Simulation summary

hexagonal SnGaCu6 in P-6m2, superlattice, 1/1 stacking
functional: WC
N(E) within ~0.4 eV of E_F: 0.297 states/eV per atom

Cr2Se2Te, free-standing 2D crystal
functional: r2SCAN+rVV10
maximum local spin moment: 3.239 μ_B

cubic NiPtSi in F-43m
functional: WC
ΔE_f: -0.57 eV atom⁻¹

BiInPBr, free-standing 2D crystal, 180°-twisted bilayer, Bi-on-P stacking
functional: PBE+D3
remark: doubtful
N(E) within ~0.2 eV of E_F: 0.204 states/eV per atom

rhombohedral RhPd in R-3m, superlattice, 1/1 stacking
functional: DFT (PBEsol)
ρλ figure of merit for c-axis transport: 3.743 10⁻¹⁶ Ω m²

BiSbTe3, free-standing 2D crystal, 2L, θ = 0°, Te aligned over a deeper Te atom
functional: PBE+D3
remark: doubtful
valence band maximum below the vacuum level: 4.88 eV

CuInO2 in P3m1
functional: PBE+D3(BJ)
remark: doubtful: it includes the strain energy of another functional's geometry
ΔE_f: -0.86 eV atom⁻¹

hexagonal Ta2CN in P-62m, superlattice, 2/2 stacking
functional: DFT (r2SCAN)
V/N: 11.8 Å3/atom